1. Cd4Zn2Se3Te3 in Cm, #8: GGA-PBE shear modulus (Hill average) 16.13 GPa, Young's modulus (Hill average) 42.90 GPa
2. Ag2S (disilver sulfide) in Cmcm, #63, (100)-oriented surface, d_slab = 7.0 Å: GGA-PBE (remark: doubtful: it includes the strain energy of another functional's geometry) surface energy 0.31 J/m2